Simulation summary

* Pb5Se2Te3 (#71), (100) facet, 4.4 Å slab: HSE06 hybrid DFT (remark: doubtful: the cells may differ in a second way, such as a distortion that only some of them made, so their differences needn't come from the stated change) calculated bandgap energy 1.53 eV
* V3S2 (I4/mmm), sheet, 1 layer: MS-B86bl calculated bandgap energy 0.00 eV